LuBiTa2O8 in C2 | DFT-r2SCAN | volume per atom: 12 Å³/atom
LiFePd2 in Fm-3m, double counting: fixed, kelvin: 600 | PBEsol+DMFT at 600 K with a fixed double counting | magnetic-ion share of the DMFT DOS at the gap edge where that share is smaller (0 if gapless or if a wide band sets the gap): 0.0 %
LiMnNiGe in F-43m | DFT-PBE | E_form: -0.2 eV per atom
double perovskite Ba2YBiO6 in Fm-3m | r²SCANh | computed smallest direct band-gap energy Eg,dir: 3.84 eV | mass density: 7.03 g/cm^3 | ΔE vs. competing phases: 6 meV per atom
chalcopyrite magnesium silicon arsenide | DFT-PBE | volume per atom: 24 Å³/atom
magnesium boronitride in P63/m | DFT-r2SCAN | E_form: -1.0 eV per atom
KAgC2O5 in P1 | DD-r²SCANH with spin-orbit coupling | computed band gap Eg: 6.8 eV
NaSnPS in I212121 | DFT-HSE06 | computed band gap Eg: 2.1 eV